At the DFT-r2SCAN level, Y4PtS3 in Cmmm, orthorhombic shows a Drude plasma frequency of 2.95 eV, a r.m.s. Fermi speed of 4.11 ×10⁵ m/s, a bulk resistivity × electron mean free path of 24.6 ×10⁻¹⁶ Ω m², an ωp,min of 2.65 eV, a largest intraband plasma frequency of 3.32 eV and a product of resistivity and electron mean free path along the most favourable axis of 20.5 ×10⁻¹⁶ Ω m².
At the DFT-r2SCAN level, TiNbCu in P4/nmm shows an imaginary part of the interband dielectric function at 0.5 eV of 40, an imaginary part of the interband dielectric function at 0.75 eV of 39, an imaginary part of the interband dielectric function at 1 eV of 30, an imaginary part of the interband dielectric function at 1.25 eV of 46, an imaginary part of the interband dielectric function at 1.5 eV of 37 and an imaginary part of the interband dielectric function at 2 eV of 26.